Calculated properties

ordered Ba0.5Sr0.5ZrO3 in Pmm2, #25 by rigid-ion Morse (force field) (remark: doubtful) → energy relative to the I-42m structure -0.76 meV/atom
ordered W0.25Mo0.75Te2 in Pmm2, #25, +2% biaxial strain in the (010) plane, other dimensions held by PBE0@PBE → computed smallest direct gap 1.928 eV
Nb3Mo2CN4 in Amm2, #38 by DFT (PBE) → formation energy -0.81 eV/atom
MnCoNi2 in Pmmm, -1.5% uniaxial strain along [001] by DFT (PBE) → density of states within about 0.4 eV of the Fermi level 1.259 states/eV per atom, largest spin moment on one atom 3.060 μB, energy relative to the unstrained cell 2.096 meV/atom, uniaxial stress, positive in tension -3.963 GPa